rev-vdW-DF2//r2SCAN+rVV10 run on a-SiO₂ (4.1 OH/nm²), reaction O-H* + AlMe2(OiPr) → O-AlMe2* + iPrOH (AlMe2(OiPr) = isopropoxodimethylaluminium) at a full inhibitor layer of (dimethylamino)trimethylsilane (bound by SiMe3(NMe2) + H* → SiC3H9* + C2H7N; 2.8 per nm²), less one molecule per cell,, 1.45 nm² surface unit cell (remark: not checked against measurements; from a constrained structure, not a true saddle; one patch of a glass that a learned potential made; the slab has a lower form; the true top may be higher) finished: apparent activation energy relative to the separated reactants = -0.53 eV, energy barrier with respect to the adsorbed state = 0.38 eV
ωB97M-V//r2SCAN+rVV10 run on amorphous HfO2 with 6.7 OH per nm², reaction O-H* + Hf(NMe2)4 → O-Hf(NMe2)3* + HNMe2 (Hf(NMe2)4 = tetrakis(dimethylamido)hafnium) at a full inhibitor layer of methanethiol (bound by MeSH + OH* → CH3S* + H2O; 3.3 per nm²), less one molecule per cell,, 1.19 nm² cell (remark: not checked against measurements; one patch of a glass that a learned potential made) finished: apparent activation energy relative to the separated reactants = -1.21 eV, energy barrier with respect to the adsorbed state = 0.12 eV, ΔETS = ETS(with inhibitor) − ETS(without inhibitor), best site on each surface = 0.91 eV, ΔEr for forming the adsorbed products from the non-interacting reactants = -2.09 eV, reaction energy to the fully separated products, referenced to the separated reactants = -1.91 eV
rev-vdW-DF2//r2SCAN+rVV10 run on clean Ru(0001), reaction HfCl4 → HfCl3* + Cl* at a full inhibitor layer of 1-hexyne (bound by BuCCH → C6H9* + ½ H2; 6.3 per nm²), less one molecule per cell,, 1.57 nm² surface unit cell (remark: not checked against measurements; from a constrained structure, not a true saddle; the top may be a constrained point on the way into the layer) finished: apparent activation energy relative to the separated reactants = 1.03 eV, energy barrier with respect to the adsorbed state = 1.35 eV, ΔETS = ETS(with inhibitor) − ETS(without inhibitor), best site on each surface = 3.36 eV
ωB97M-V//r2SCAN+rVV10 run on hydroxylated monoclinic ZrO₂(1̄11) facet bearing 4.5 bridging OH groups per square nanometer, reaction [C4H9O]* + Ru(tmm)(CO)3 → [C4H9O]Ru(tmm)(CO)2* + CO (Ru(tmm)(CO)3 = tricarbonyl(trimethylenemethane)ruthenium) at a full inhibitor layer of butanal (bound by butanal + H* → C4H9O*; 3.0 per nm²), 1.33 nm² surface unit cell (remark: not checked against measurements; an unconfirmed saddle) finished: apparent activation energy relative to the separated reactants = 1.16 eV, energy barrier with respect to the adsorbed state = 1.84 eV
rev-vdW-DF2//r2SCAN+rVV10 run on clean W(110), reaction MoOF4 → MoF4* + O* at a full inhibitor layer of acetylacetone (enol) (bound by Hacac → C5H7O2* + ½ H2; 2.7 per nm²), less one molecule per cell,, 1.48 nm² surface unit cell (remark: not checked against measurements; its electronic state is in doubt) finished: apparent activation energy relative to the separated reactants = -3.66 eV, energy barrier with respect to the adsorbed state = 0.30 eV, ΔETS = ETS(with inhibitor) − ETS(without inhibitor), best site on each surface = -0.07 eV, ΔEr for forming the adsorbed products from the non-interacting reactants = -4.49 eV
ωB97M-V//r2SCAN+rVV10 run on a-Al₂O₃ (7.2 OH/nm²), reaction [C4H9O3P]H* + HfCl4 → [C4H9O3P]HfCl3* + HCl at a full inhibitor layer of butylphosphonic acid (bound by BuPO3H2 + OH* → PC4H10O3* + H2O; 5.4 per nm²), less one molecule per cell,, 1.11 nm² surface unit cell (remark: not checked against measurements; one patch of a glass that a learned potential made; the reference layer relaxed to a lower form; the slab has a lower form) finished: apparent activation energy relative to the separated reactants = -0.18 eV, energy barrier with respect to the adsorbed state = 0.79 eV
HSE06-D3(BJ)//r2SCAN+rVV10 run on amorphous Si3N4 with 4.3 NH2 and 4.3 NH per nm², reaction Ru(dmbd)(CO)3 → Ru(dmbd)(CO)2* + CO (Ru(dmbd)(CO)3 = tricarbonyl(2,3-dimethylbutadiene)ruthenium) at a full inhibitor layer of acetic acid (bound by AcOH + NH2* → C2H3O2* + NH3; 4.3 per nm²), 1.16 nm² cell (remark: not checked against measurements; a spectator ligand has slipped on or left its metal; its edge-sharing tetrahedra may be unusually reactive; one patch of a glass that a learned potential made; the slab has a lower form) finished: apparent activation energy relative to the separated reactants = 2.02 eV, energy barrier with respect to the adsorbed state = 2.73 eV, ΔETS = ETS(with inhibitor) − ETS(without inhibitor), best site on each surface = 0.98 eV, ΔEr for forming the adsorbed products from the non-interacting reactants = 1.81 eV
r2SCAN+rVV10 run on bare TiN(100), reaction [C2H3O2]* + Mo(NMe2)4 → NMe2* + [C2H3O2]Mo(NMe2)3* (Mo(NMe2)4 = tetrakis(dimethylamido)molybdenum) at a full inhibitor layer of acetic acid (bound by AcOH → C2H3O2* + ½ H2; 5.6 per nm²), 1.78 nm² cell (remark: not checked against measurements; from a constrained structure, not a true saddle; its electronic state is in doubt) finished: apparent activation energy relative to the separated reactants = 2.91 eV, energy barrier with respect to the adsorbed state = 3.45 eV
rev-vdW-DF2//r2SCAN+rVV10 run on clean Cu(111), reaction HfCl4 → HfCl3* + Cl* at a full inhibitor layer of pivalic acid (bound by tBuCOOH → C5H9O2* + ½ H2; 3.4 per nm²), less one molecule per cell,, 1.48 nm² surface unit cell (remark: not checked against measurements; the inhibitors move aside, over an unknown barrier) finished: apparent activation energy relative to the separated reactants = -1.37 eV, energy barrier with respect to the adsorbed state = 0.43 eV, ΔETS = ETS(with inhibitor) − ETS(without inhibitor), best site on each surface = -0.73 eV, ΔEr for forming the adsorbed products from the non-interacting reactants = -1.70 eV